First-principles data

adsorbed Si3H8 → adsorbed SiH3SiHSiH3 + adsorbed H on Ni/Si-terminated NiSi(111) bearing 1.9 acac ligands per nm², 1.54 nm² cell, acac: acetylacetonate; rev-vdW-DF2 (remark: this method missed its lab check on clean surfaces' barriers; any barrier to entering the layer is left out); energy of the transition state relative to the gas-phase reactant -0.51 eV
the reaction chd* → cyclo[CH2CHCHCHCHCH]* + H* on Mo(110) precovered with 1.7 PhEt per nm², 1.75 nm² cell, PhEt: ethylbenzene, chd: 1,3-cyclohexadiene; RPBE//rev-vdW-DF2 (remark: the layer rearranges into a higher form than its reference, and a lower one may exist; the search may have missed a lower arrangement of the layer; any barrier to entering the layer is left out); energy of the transition state relative to the gas-phase reactant 0.12 eV
reaction Ir(cod)(Cp)* → Ir(cyclo[CCHCHCHCH])(cod)* + H* on Ir(211) precovered with 1.6 (Cp) per nm², 1.82 nm² cell, cod: 1,5-cyclooctadiene; optB88-vdW//rev-vdW-DF2 (remark: the same calculation in rev-vdW-DF2 missed its lab check on clean surfaces' barriers; the barrier may be far too high, as the path may not begin at the reactant's lowest pose; any barrier to entering the layer is left out); energy of the transition state relative to the gas-phase reactant -2.10 eV
the reaction Ru(CH2CHCHCH2)(CO)3* → Ru(CH2CHCHCH)(CO)3* + H* on Ru(0001) precovered with 7.5 CO per nm², 1.59 nm² cell; RPBE//rev-vdW-DF2; energy of the transition state relative to the gas-phase reactant 2.13 eV
Cp abstraction from adsorbed AlCpCl2, giving adsorbed AlCl2 and adsorbed Cp, on Al/Ru-terminated RuAl(110); optB88-vdW//rev-vdW-DF2 (remark: the same calculation in rev-vdW-DF2 missed its lab check); energy of the transition state relative to the gas-phase reactant -2.84 eV
reaction H2* → 2 H* on Si-terminated C54-TiSi2(111) precovered with 17.6 H per nm², 1.36 nm² cell; r2SCAN+rVV10//rev-vdW-DF2 (remark: the same calculation in rev-vdW-DF2 missed its lab check on clean surfaces' barriers; the layer has a lower arrangement that the search missed; the barrier may be too high, as the path starts above the reactants' lowest state; the surface itself rearranges; the layer rearranges into a higher form than its reference, and a lower one may exist; the search may have missed a lower arrangement of the layer; may include a further rebuilding of the surface; DFT didn't follow the whole path); energy of the transition state relative to the gas-phase reactant 0.52 eV
H abstraction from HCHO* forming HCO* and H* on Rh(111) functionalized with 1.9 acac per nm², 1.57 nm² cell, acac: acetylacetonate; optB88-vdW//rev-vdW-DF2 (remark: the same calculation in rev-vdW-DF2 missed its lab check on clean surfaces' barriers; any barrier to entering the layer is left out); energy of the transition state relative to the gas-phase reactant -0.93 eV
SiH3N(CH3)2* scission to SiH2N(CH3)2* + H* over Ni-terminated δ-phase Ni2Si (100) (lattice axes b < a < c) carrying 3.8 preadsorbed N(CH3)2 per nm², 1.05 nm² cell; RPBE//rev-vdW-DF2 (remark: the surface itself rearranges; the layer rearranges into a higher form than its reference, and a lower one may exist); energy of the transition state relative to the gas-phase reactant 0.50 eV; energy of the transition state less that on the clean surface, both relative to the gas 1.57 eV